Calculated properties

Within r2SCAN meta-GGA, AgGaSnSiP4 (I-4) is found to have a volume of 21 Å³ per atom. tetragonal ordered PtSe0.5S0.5 (#115) was studied in r2SCAN meta-GGA, where its lattice thermal conductivity in its best direction at 300 K by the Boltzmann equation in r2SCAN equals 51.55 W/(m K). monoclinic AgAuSiSe3 (#9) was studied in strained cells' stresses (r2SCAN+rVV10), where its longitudinal modulus, as AMSET was given it equals 57 GPa. Within r2SCAN+rVV10, a (1 0 0) slab of orthorhombic LaMgSb2 (#57) is found to have a work function of 4.2 eV.